First-principles data

SiH₂I₂* ⟶ SiH₂I* + I* at the Si-terminated (011) facet of PtSi (lattice constants b < a < c); r²SCAN+rVV10//rev-vdW-DF2 (remark: the same calculation in rev-vdW-DF2 missed its lab check); activation energy from the adsorbed reactant: 0.08 eV; saddle-point energy with respect to the gaseous reactant: -0.56 eV
methylated amorphous SiO₂ with 2.8 Si-CH₃/nm² and 1.4 OH/nm² (model of SiOCH), Mo(C6H6)2 adsorbed, simulation cell cross-section 1.45 nm²; transition-state theory on optB88-vdW//r²SCAN+rVV10 (remark: not checked against measurements; a structure isn't fully relaxed; one patch of a glass that a learned potential made; the slab may have a lower form); Arrhenius Ea for molecular desorption at 250 °C: 0.76 eV; base-10 logarithm of the rate constant for desorption of the intact molecule in s⁻¹ at 150 °C: 7.6; base-10 logarithm of the rate constant for desorption of the intact molecule in s⁻¹ at 250 °C: 9.3; base-10 logarithm of the rate constant for desorption of the intact molecule in s⁻¹ at 350 °C: 10.5; base-10 logarithm of the rate constant for desorption of the intact molecule in s⁻¹ at 450 °C: 11.3
amorphous 1:3:2 indium-gallium-zinc oxide, O atom (bonded to 1 In, 1 Ga and 1 Zn; 3.81 Å from the defect) at interstitial H (charge -1; as a hydroxyl; nearest metals Ga at 2.4 Å, In at 2.7 Å, In at 2.8 Å, Ga at 3.1 Å and Zn at 3.4 Å); r2SCAN meta-GGA (remark: not checked against measurements; a learned potential made the glass; metals trap two of the electrons, and in HSE06 such forms are almost never as stable as charge +1; without the cell's charged background, about 0.2 eV higher per unit of positive charge; with the core hole its sign may differ); initial-state O 1s core-level binding energy shift relative to the O average in the defect-free film: -0.35 eV; O 1s binding energy shift without final-state effects, relative to the same atom in the absence of the defect: 0.10 eV
SiMe3(OMe) adsorbed on bare α-MoO3(010), coverage 0.77 per nm², reacted: its Si on 1 O, rearranged, and in the adsorbate 1 Si-C bond opened and 1 C-O bond formed; r²SCAN+rVV10 (remark: not checked against measurements; electrons probably enter the slab's conduction band, so it's sensitive to the cell and method; other products may be lower); reactive adsorption energy from the gas (negative if exothermic): -0.92 eV